Calculated properties

ZB GaAs, As-C pair (As_Ga–C_As), charge +1, atom: As with 1 C at 2.01 Å and 3 As at 2.53 Å, part of the defect | r2SCAN ΔSCF (remark: such values missed their lab check; one k-point can split like atoms by about 0.3 eV; less sure, as charge may have moved towards the hole) | binding-energy shift of the As 3d photoemission peak from its position in the defect-free material: 2.23 eV | final-state contribution to the As 3d core-level shift relative to the perfect crystal: -0.22 eV
As dangling-bond defect (backbonds to one As, one Ga and one In) with the dangling-bond As exchanged for O, near the interface of Al2O3 on As-terminated In0.5Ga0.5As(001), in the In0.5Ga0.5As layer, 1.3 Å from its lower arsenic-terminated (001) boundary with Al2O3 (interface 2) | DFT-r2SCAN (remark: one site in one model; one charge is only metastable; the defect moves or rebonds away from this site; the same calculation in HSE06 missed its lab check) | Fermi level position above the In0.5Ga0.5As VBM where the stable charge state changes between +2 and 0: -0.81 eV | Fermi level position above the In0.5Ga0.5As VBM where the stable charge state changes between 0 and -1: -0.06 eV | Fermi level position above the In0.5Ga0.5As VBM where the stable charge state changes between -1 and -2: 0.34 eV
TiN(111)/o-Hf0.5Zr0.5O2/TiN(111) capacitor with 5.6 excess O atoms/nm², added O atom (bonded to 6 Ti at 2.22 to 2.25 Å; 3.5 Å into the electrode from the electrode's outer plane that the polarization points towards) at O on N's site (3.5 Å into the electrode from the electrode's outer plane that the polarization points towards) in a stack | DFT-r2SCAN (remark: one small model of the interface; the oxide has a head-to-head domain wall) | ground-state Bader charge of O: -1.45 e
WC [P-6m2], interstitial B, under 1 bar each of B2H6 and H2, if no compound forms | r2SCAN+rVV10 on rescaled r2SCAN geometries (remark: not checked against measurements; beyond the dilute limit, so only a formal value) | log₁₀ c_eq (dissolved B atoms per host atom, T = 400 °C): -0.3 | log₁₀ c_eq (dissolved B atoms per host atom, T = 800 °C): 1.6
α-cristobalite SiO2(101) with 4.9 single silanols per nm², reaction Zr-O-H* + InMe3 → Zr-O-InMe2* + CH4 (next cycle's ligand exchange; following O-H* + ZrCl4 → O-ZrCl3* + HCl and then O-ZrCl3* + H2O → O-ZrCl2(OH)* + HCl and then O-ZrCl2(OH)* + H2O → O-ZrCl(OH)2* + HCl and then O-ZrCl(OH)2* + H2O → O-Zr(OH)3* + HCl; the grafted Zr is bonded to one O and one OH of the surface), 1.63 nm² cell | rev-vdW-DF2//r2SCAN+rVV10 (remark: r2SCAN+rVV10 missed its lab check on barriers) | activation energy E_a measured from the adsorbed state: 0.47 eV | E(TS) − E(separated reactants): -0.27 eV | overall barrier E_b (biggest climb from any state to a downstream state, up to and including desorption): 0.47 eV
In2O3 (Ia-3) with Bi on 3.12% of the In sites (9.5×10²⁰ cm⁻³), periodic array of neutral dopants, site beside 6 O, at the undoped r2SCAN lattice, site symmetry -3, no spin-orbit coupling | HSE06 on r2SCAN geometries (remark: not checked against measurements; another form is close in energy, and other methods may prefer it) | doping-induced shift of the lowest VBM-derived level: -0.048 eV | VBM spectral weight (lowest split component): 48 % | energy shift upon doping of the second-lowest component of the split valence band maximum: -0.002 eV | spectral weight carried by the second-lowest component of the split valence band maximum: 48 %
A-type La2O3, Y substitutional on La (Y_La), defect charge +1, electron spin 1/2, point symmetry ~C1 | PBEsol on HSE06 geometries | total net spin on lanthanum atoms: -0.01 electrons | total net spin on oxygen atoms: 1.02 electrons | total net spin on yttrium atoms: 0.00 electrons
Re [P63/mmc, No. 194], O–vacancy complex, equilibrium vacancies, 1 bar O2, compound formation excluded | DFT-r2SCAN (remark: not checked against measurements) | log₁₀ c_eq (dissolved O atoms per host atom, T = 100 °C): -19.8 | log₁₀ c_eq (dissolved O atoms per host atom, T = 400 °C): -13.0 | log₁₀ c_eq (dissolved O atoms per host atom, T = 800 °C): -9.7
gaseous HfCl2(OEt), name: dichloro(ethoxo)hafnium | G0W0@ωB97X-D3(BJ)//ωB97X-D3(BJ) (remark: not checked against measurements) | BE of occupied level 1 (levels counted from the highest, degeneracies grouped): 7.3 eV | BE of occupied level 2 (levels counted from the highest, degeneracies grouped): 11.3 eV | BE of occupied level 3 (levels counted from the highest, degeneracies grouped): 11.6 eV | BE of occupied level 4 (levels counted from the highest, degeneracies grouped): 11.9 eV | BE of occupied level 5 (levels counted from the highest, degeneracies grouped): 11.9 eV | BE of occupied level 6 (levels counted from the highest, degeneracies grouped): 12.1 eV
cubic Y2O3, Al-H pair (Al_Y–H_i), charge +2, spin 1/2, on the Y site with 6 O at a mean 2.28 Å, about C1 symmetry, nucleus: O with 1 Al at 1.82 Å and 3 Y at 2.38 to 2.60 Å, 2.93 Å from the atom with the most spin | PBEsol on HSE06 geometries | a_iso(¹⁷O): -3.62 MHz | electron–nuclear dipolar coupling constant T for ¹⁷O (A∥ = A_iso + 2T): -10.1 MHz | electric quadrupole interaction constant eQV_zz/h of O-17: -2.10 MHz | Voronoi atomic spin population ρ: 0.065 electrons
otherwise bare InN(10-10), reaction C2H5* → H* + C2H4(g) (β-hydride elimination; the group's β H atom goes to a surface N atom that is three or more bonds from its site) at two bonded surface atoms (In-C2H5 and N-H), 1.61 nm² slab cell | RPBE//r2SCAN+rVV10 (remark: not checked against measurements) | energy of reaction to the separated products: -0.01 eV | energy change of reaction up to the adsorbed products: -0.01 eV | E_des of the gaseous product: 0.00 eV
amorphous In-Ga-Zn-O (In:Ga:Zn = 3:1:1), O atom (bonded to 3 In and 1 Ga at 1.98 to 2.47 Å), quenched, defect-free, sample ID 7 | LAK on r2SCAN geometries (remark: such values missed their lab check; a learned potential made the glass; the sign means little, as η is near 1) | ¹⁷O NMR quadrupolar coupling parameter C_Q: 1.96 MHz
one carbon atom introduced into the amorphous W4N structure, avg. over cells, site of lowest energy | DFT-r2SCAN (remark: a most stable site has a host atom moved to another place, and a lower one may have been missed; a learned potential made the glass) | first-neighbour distance of C: 2.09 angstrom | coordination of C: 6.7
amorphous SiO2 on amorphous InGaZnO4 (model 2), In atom (bonded to 5 O at 2.04 to 2.44 Å and 1 F at 2.30 Å; bonded to the added F; 1.3 Å into the amorphous InGaZnO4 from the interface) at an O vacancy with added F (charge +1; 0.5 Å into the amorphous SiO2 from the interface) in a stack | r2SCAN ΔSCF on HSE06 geometries (remark: atoms' shifts narrowly missed their lab check; one small model of the interface; includes a wider rearrangement of the stack) | defect-induced shift in the In 3d binding energy of the same atom: 0.72 eV
*CHCCHCCH + *O → *CHCCHCC + *OH on Ir(100) | optB88-vdW//rev-vdW-DF2 (remark: not checked against measurements) | ΔE of reaction with adsorbates at infinite separation: 0.28 eV
initially bare rutile SnO2(110), after replacing 7.0 O per nm² by S, reaction O(surface) + 1/2 S2(g) → S(surface) + 1/2 O2(g), lateral cell area of 1.29 nm² | r2SCAN+rVV10 (remark: not checked against measurements; sensitive to the slab's thickness) | avg. reaction energy, zero to current coverage: 1.25 eV